{"formula": "MgIn2S2Se2", "sg": "C2, No. 5", "xc": "PET-OMat-S (machine-learned potential)", "VRH shear modulus G [GPa]": 14.03, "E_Hill [GPa]": 35.73}
{"formula": "lanthanum scandium lutetium oxide (LaSc2LuO6)", "sg": "R32, No. 155", "xc": "GGA-PBEsol", "mh* (harmonic average over directions) [m_0]": 0.811}
{"formula": "Sn", "sg": "I4/mmm", "xc": "r2SCAN meta-GGA", "lowest Γ-point phonon frequency excluding acoustic modes (imaginary reported as negative) [cm-1]": 41.92}
{"formula": "ordered TaGa0.5Al0.5", "sg": "Cmmm, No. 65", "xc": "GGA-PBEsol", "N(E) within ~0.2 eV of EF [states/eV per atom]": 0.408, "mean carrier speed at the Fermi energy [10⁵ m/s]": 5.513}
{"formula": "rutile SnO2", "sg": "P42/mnm", "xc": "MACE-MPA-0 (machine-learned potential)", "E_f [eV per atom]": -1.82, "measured": "formation enthalpy = -2.007 eV/atom (cassiterite, 298.15 K)"}
{"formula": "In5N2As3", "sg": "C2, No. 5", "xc": "PET-OMat-S+D3(BJ) (machine-learned potential)", "Debye temperature from elastic wave velocities [K]": 268.7}
{"formula": "GeBi3SbTe7", "sg": "P3m1, No. 156", "case": "biaxially strained by +3% in the (0001) plane", "xc": "rev-vdW-DF2", "strain energy per atom [meV atom⁻¹]": 11.03, "half-trace of the in-plane stress tensor (compression negative) [GPa]": 1.802}
{"formula": "VNbO4", "sg": "P-4m2", "xc": "GGA-PBE", "E_f [eV per atom]": -2.38}